rev-vdW-DF2//r2SCAN+rVV10 run on clean W(110), reaction Ru(tmm)(CO)3 → Ru(tmm)(CO)2* + CO* (Ru(tmm)(CO)3 = tricarbonyl(trimethylenemethane)ruthenium) at a full inhibitor layer of trimethoxy(propyl)silane (bound by Si(nPr)(OMe)3 → SiC5H13O2* + CH2O* + ½ H2; 2.0 per nm²), lateral cell area: 1.48 nm² (remark: not checked against measurements; other bonds change too; the inhibitors move aside, over an unknown barrier; the top may be a constrained point on the way into the layer) finished: ΔETS (vs. separated reactants) = 1.59 eV, shift of the transition-state energy by the inhibitor, inhibited less uninhibited surface, each at its best site = 6.51 eV
r2SCAN run on ZnO (P63mc), wurtzite phase, under pure shear stress on the (0001) plane in the [1-100] direction finished: volumetric strain at a shear strain of 21% = -2.2 %, volumetric strain at a shear strain of 24.5% = -3.0 %, volumetric strain at a shear strain of 28% = -4.0 %, volumetric strain at a shear strain of 31.5% = -4.9 %, volumetric strain at a shear strain of 35% = -6.1 %, volumetric strain at a shear strain of 38.5% = -7.2 %
a collision-limit estimate on CCSD(T)//PBE0-D3(BJ) with Lindemann falloff run on the gas-phase reaction AlH2(EtCp) → AlH(EtCp) + H (remark: not checked against measurements) finished: upper-limit log10 k (k in s⁻¹) at 300 °C with 100 Pa of N2 as bath gas = -14.0
r2SCAN run on interstitial N in a stack of monoclinic HfO2(010) sandwiched between W(110) electrodes, distance to the outermost electrode plane 1.3 Å, interface 1, sheet density 9.4×10¹³ cm⁻² (remark: one site in one model; not checked against measurements) finished: defect formation energy for electrons exchanged with the electrode Fermi level, with respect to N2 molecules = -2.87 eV
r2SCAN+rVV10 run on C6H5NH2 adsorbed on bare Pd(111), molecularly adsorbed at 0.95 per nm² finished: E_def(surface) = 0.15 eV, deformation energy of the adsorbate = 1.08 eV, interaction energy between the distorted adsorbate and distorted surface = -3.88 eV, nonlocal dispersion component of E_ads = -0.78 eV
r2SCAN ΔSCF on HSE06 geometries run on a-ZrO2/a-Al2O3 stack, Zr atom (bonded to 7 O at 2.01 to 2.72 Å; 3.9 Å from the defect's centre; 1.6 Å into the amorphous ZrO2 from the interface) at interstitial H (charge +1; 1.6 Å into the amorphous Al2O3 from the interface) in a stack (remark: atoms' shifts narrowly missed their lab check; one small model of the interface) finished: Zr 3d XPS peak shift toward higher binding energy from the average position inside the amorphous ZrO2 before the defect is introduced = 0.45 eV
HSE06 run on quartz (SiO2) (P3221), point defect As_Si, chemical potentials referenced to the elemental phases (remark: not checked against measurements) finished: defect formation energy with EF halfway between the VBM and CBM = 6.74 eV, ground-state defect charge for EF − EV = Eg/2 = 1 e, defect formation energy at the valence band maximum (q = +1) = 2.83 eV, defect formation energy at the valence band maximum (q = -1) = 11.56 eV
r2SCAN + spin-orbit coupling run on Hf3P2 (Pnma), r²SCAN geometry, b < c < a setting finished: average Fermi velocity = 3.22 ×10⁵ m/s
optB88-vdW//rev-vdW-DF2 run on MoOBr(ad) → MoO(ad) + Br(ad) on β-Mo2N(001) (Mo/N-terminated) (remark: the same calculation in rev-vdW-DF2 missed its lab check; the saddle has no imaginary mode on a rigid slab) finished: Ea from the adsorbed reactant = 0.73 eV
harmonic transition-state theory on rev-vdW-DF2 run on the reaction Mo(N(CH3)2)4* → Mo(CH3NCH2)(N(CH3)2)3* + H* on Mo(110) precovered with 14.3 Si per nm², 1.75 nm² cell (remark: this method missed its lab check on clean surfaces' barriers; includes a transfer of charge that depends on the cell, and is probably overstated) finished: log10 kf(200 °C) in s⁻¹ = 6.6, log10 kf(300 °C) in s⁻¹ = 7.6, log10 kf(400 °C) in s⁻¹ = 8.3
rev-vdW-DF2 run on Al(CH3CH(CH2)CH3)2Cl* → Al(CH3CH(CH2)CH3)Cl* + CH3CH(CH2)CH3* on the Al/Co-terminated CoAl(110) surface (remark: this method missed its lab check; no saddle, as the path falls straight to the products) finished: barrier along the proposed path, relative to the adsorbed reactant = 0.04 eV, Ea,app along the proposed path (gas-phase reactant as reference) = -2.04 eV
PBEsol ΔSCF on r2SCAN+rVV10 geometries run on clean (0001)-oriented α-Al2O3 surface, N atom (bonded to 2 C and Si, and to Al of the surface; one of 2 alike) of intact adsorbed SiH(NMe2)3, adsorption density 0.73 nm⁻² (remark: its lab check passed, but had no case like this) finished: N 1s binding energy (referenced to the vacuum level of the adsorbate-free surface, calibrated to one measured line) = 405.50 eV
RPBE//r2SCAN+rVV10 run on 2×2-reconstructed GaN(0001) surface with N adatoms and H coverage, neutral Zn atom on Ga's site, 1.05 nm² slab cell (remark: r2SCAN+rVV10 missed its lab check; includes a rearrangement of the surface; the polar slab has an unscreened field) finished: segregation energy from the fifth atomic layer to the top atomic layer (a site that bears an adatom) (negative if favourable) = -0.43 eV
r2SCAN run on a-InGaZnO (In:Ga:Zn = 2:2:1), O atom (bonded to 1 In, 2 Ga and 1 Zn; 2.91 Å from the defect) at interstitial H (charge -1; as a hydroxyl; nearest metals Ga at 2.4 Å, Zn at 2.6 Å, Zn at 2.6 Å, In at 2.8 Å and Ga at 2.9 Å) (remark: such values missed their lab check; a learned potential made the glass; it may ionize in a larger cell; metals trap two of the electrons, and in HSE06 such forms are almost never as stable as charge +1) finished: ¹⁷O quadrupole coupling C_Q (eQV_zz/h) = 2.79 MHz, asymmetry ηQ of the quadrupole coupling tensor = 0.62
rev-vdW-DF2 with HSE06 band edges run on YAG (Y3Al5O12) (Ia-3d), point defect Na_Al, Wyckoff site 16a, coordination number 6 with O ligands, mean distance 1.92 Å, each chemical potential equal to the energy per atom of the pure element (remark: a lower state may be missing; not checked against measurements) finished: defect formation energy with EF halfway between the VBM and CBM = 5.88 eV, ground-state defect charge for EF − EV = Eg/2 = -2 e
r2SCAN run on amorphous HfO2 with one added Al atom, mean over the most stable site of each cell (remark: not checked against measurements; a learned potential made the glass; charge or spin leaves the guest in some cells; a charge between them is left out, as it didn't stay on the guest) finished: (1+/3+) charge transition level above the VBM = 3.36 eV
r2SCAN+rVV10//rev-vdW-DF2 run on the reaction MoBr4(g) + 4/3 Si3H8(g) → MoSi2(s) + 2 SiBr2(g) + 16/3 H2(g) (remark: this method missed its lab check, putting depositions too far uphill) finished: reaction energy (electronic) = -0.75 eV, Gibbs reaction energy at 200 °C, all gases at 1 bar each = -3.55 eV, Gibbs reaction energy at 300 °C, all gases at 1 bar each = -4.07 eV, Gibbs reaction energy at 400 °C, all gases at 1 bar each = -4.59 eV
ωB97M(2)//PBE0-D3(BJ) run on the gas-phase reaction BF2Cl → BFCl + F (remark: not checked against measurements) finished: enthalpy of bond dissociation at 298 K = 700.1 kJ mol⁻¹
HSE06 run on monoclinic ZrO2 (P21/c), Cr on Zr's site, in its lowest form at each charge (remark: the supercell may bias an open shell's anisotropy; not checked against measurements) finished: E_f(strained) − E_f(unstrained) for q = -2 at EF = E_VBM, hydrostatic ΔV/V0 = -1.5% = 68 meV, E_f(strained) − E_f(unstrained) for q = -2 at EF = E_VBM, hydrostatic ΔV/V0 = +1.5% = -54 meV, change in defect formation energy at -2% biaxial strain in the (001) plane for charge state -2, with the Fermi level at the VBM = 404 meV, change in defect formation energy at +2% biaxial strain in the (001) plane for charge state -2, with the Fermi level at the VBM = -290 meV, strain-induced shift in formation energy for charge state q = -2 with EF at the valence band maximum, uniaxial stress along [100], ε = -1% = 73 meV, strain-induced shift in formation energy for charge state q = -2 with EF at the valence band maximum, uniaxial stress along [100], ε = +1% = -78 meV
PBEsol ΔSCF on r2SCAN geometries run on diamond-cubic Ge (Fd-3m), Ru on Ge's site, at the measured lattice, charge 0, atom: Ge with 1 Ru at 2.37 Å and 3 Ge at 2.46 to 2.47 Å, 2.4 Å from the defect (remark: such values missed their lab check; one k-point can split like atoms by about 0.3 eV) finished: ΔBE(Ge 2p) vs. defect-free bulk = -0.35 eV
r2SCAN+rVV10 run on MFM capacitor of tetragonal (P4mm) PbTiO3 (001) with its VN(001) top and bottom electrodes shorted, 17 cation planes thick, ending in PbO, rock-salt VN strained to fit the film, abrupt single-domain model, at the interface that the polarization points away from (remark: not checked against measurements; the electrode is strained by up to 5.3%) finished: interface distance d from the film's terminal cations to the electrode's first atomic layer = 2.88 Å, rumpling of the electrode's first atomic plane = 0.77 Å, areal charge density σ of the nearer electrode half from Bader analysis = 0.76 e/nm², average Bader charge of the film's outermost O atoms = -1.12 e, maximum protrusion of film oxygen beyond the film's outermost cations = 0.66 Å
HSE06 on r2SCAN geometries run on a-InGaZnO (In:Ga:Zn = 5:1:6), O atom (neighbours Zn at 1.99 Å (which has 4 O), In at 2.22 Å (6 O), In at 2.22 Å (3 O), In at 2.27 Å (5 O); 3.18 Å from the defect) at an O vacancy (charge +1; the missing O was bonded to 1 In and 3 Zn; nearest metals In at 2.0 Å, Zn at 2.4 Å, Zn at 2.5 Å, Zn at 2.7 Å and Zn at 3.7 Å) (remark: not checked against measurements; a learned potential made the glass; this form is never the stable one in HSE06) finished: contact hyperfine parameter for O-17 = -37.7 MHz, smallest-magnitude principal value of the ¹⁷O hyperfine tensor = -27.2 MHz, principal ¹⁷O HFCC (middle in magnitude) = -27.6 MHz, principal ¹⁷O hyperfine coupling constant of largest magnitude = -58.3 MHz
HSE06 on r2SCAN geometries run on a-InGaZnO (In:Ga:Zn = 10:1:1), In atom (bonded to 6 O at 2.10 to 2.26 Å) (the lower in coupling of 2 such), quenched sample no. 1, free of defects (remark: such values missed their lab check, which had only other elements; a learned potential made the glass; the sign means little, as η is near 1) finished: ¹¹⁵In quadrupolar coupling constant C_Q = 186 MHz
transition-state theory on ωB97M-V//r2SCAN+rVV10 with a CCSD(T) cluster correction run on Si(001)-(2×1):H, reaction SiHCl3(g) + H* → SiHCl2* + HCl(g) (exchange with a surface group; the two bonds swap partners) at a surface Ge atom next to Ge, 2.36 nm² slab cell (remark: not checked against measurements) finished: log10 of the rate constant in s⁻¹ from the adsorbed state at 800 °C = 3.4, log10 of the rate constant in s⁻¹ from the adsorbed state at 1000 °C = 4.9